Computed values

DFT-HSE06 run on silicon, substitutional oxygen impurity (OSi), in its lowest form at each charge (remark: a charge isn't stable at this strain) finished: transition level above the valence band top at -2% biaxial strain in the (001) plane in the most favourable orientation (0/-1) = 1.031 eV